DFT results

orthorhombic BaCl2 in #62, neutral Cl vacancy (3-fold site), 24-site supercell, μ_Cl at the Cl-rich limit by MACE-MPA-0 (machine-learned potential) → E_f 3.72 eV
NbMoS4 in #187, neutral antisite Nb on the Mo sublattice, 24-atom cell, chemical potentials of the pure elements by LDA (remark: doubtful: it includes the strain energy of another functional's geometry) → E_f -0.44 eV
Na3As in #194, neutral H at an interstitial site, 24-site supercell, μ_Na at the Na-rich limit by PBE (remark: doubtful: it includes the strain energy of another functional's geometry) → E_f 0.99 eV
zinc-blende Si0.5Ge0.5, neutral Ge self-interstitial, 32-site supercell, μ_Ge at the Ge-rich limit by PET-OMat-S (machine-learned potential) → E_f 3.57 eV
ordered AlP0.5As0.5 in #160, neutral As vacancy, +1.2% biaxial strain in the (0001) plane (cubic {111}), 52-atom supercell, referenced to the pure elements by rSCAN (remark: doubtful: it includes the strain energy of another functional's geometry) → E_f 4.67 eV
Pt4TeS3Se4 in #143, neutral Se vacancy (site 1 of 2), 36-atom cell, chemical potentials of the pure elements by rev-vdW-DF2 (remark: doubtful: it includes the strain energy of another functional's geometry) → E_f 1.89 eV
Zr3NbC4 in #166, neutral antisite Zr on the Nb sublattice, 32-atom cell, chemical potentials of the pure elements by PET-MAD-S 1.6 (machine-learned potential) → E_f -0.69 eV
AuAg9In2 in #123, neutral In vacancy, 24-atom cell, chemical potentials of the pure elements by PET-MAD-S 1.6 (machine-learned potential) → E_f 1.07 eV
ordered Mg0.25Zn0.75O in #156, neutral Mg vacancy (site 2 of 2), 48-atom cell, chemical potentials of the pure elements by PBEsol → E_f 8.49 eV
Rb3K3Au2O2 in P-4m2, neutral K vacancy (site 1 of 2), 30-atom cell, from the pure elements by PET-OMat-S+D3(BJ) (machine-learned potential) → E_f 1.52 eV
ordered AlSe0.5S0.5, neutral Se vacancy in a sheet, 36-atom cell, chemical potentials of the pure elements by LDA (remark: doubtful: it includes the strain energy of another functional's geometry) → E_f 2.79 eV
ZrTiSi2 in Pmn21, neutral Zr-on-Ti antisite, 32-atom cell, from the pure elements by PBEsol → E_f -0.19 eV
W2MoSi6 in #69, neutral W vacancy, 27-atom cell, chemical potentials of the pure elements by MACE-MPA-0 (machine-learned potential) → E_f 2.89 eV
scheelite-type HfGeO4, neutral O vacancy, 24-atom cell, chemical potentials of the pure elements by r²SCAN → E_f 4.43 eV
B2NAs in #6, neutral antisite N on the As sublattice (site 1 of 3), 24-atom cell, chemical potentials of the pure elements by r2SCAN+D3(BJ) (remark: doubtful: it includes the strain energy of another functional's geometry) → E_f -2.44 eV
BaSrNb2O6 in #123, neutral O vacancy (site 2 of 3), 30-atom cell, chemical potentials of the pure elements by SevenNet-l3i5 (machine-learned potential) → E_f 5.73 eV
Al3As2Sb in #119, neutral Al vacancy (next to 4 As), 54-atom cell, chemical potentials of the pure elements by r²SCAN (remark: doubtful) → E_f 4.00 eV
ordered WSe0.25Te1.75 in #156, neutral antisite Se on the Te sublattice (site 6 of 7), 36-atom cell, chemical potentials of the pure elements by PBE (remark: doubtful: it includes the strain energy of another functional's geometry) → E_f -0.75 eV
Zr4GeSb7 in Pm, neutral Sb vacancy (site 2 of 7), 24-atom cell, from the pure elements by MACE-MPA-0 (machine-learned potential) → E_f 2.09 eV
double perovskite Ba2ZnMoO6, neutral antisite Zn on the Mo sublattice, 40-atom cell, chemical potentials of the pure elements by PBEsol → E_f 9.38 eV
ZrTiPt2Sn2 in #160, neutral Sn vacancy (4-fold site), 24-atom cell, chemical potentials of the pure elements by PBE → E_f 3.89 eV
orthorhombic Ba2In2O5, neutral O vacancy (site 1 of 3), 36-atom cell, chemical potentials of the pure elements by PBEsol → E_f 3.35 eV
PbSiGe2 in #156, neutral antisite Si on the Ge sublattice (next to 1 Pb and 3 Si), 32-atom cell, chemical potentials of the pure elements by LAK (remark: doubtful: it includes the strain energy of another functional's geometry) → E_f 0.21 eV
HgGeSb2Te5 in #156, neutral Sb self-interstitial, 36-atom cell, chemical potentials of the pure elements by rev-vdW-DF2 (remark: doubtful) → E_f 1.17 eV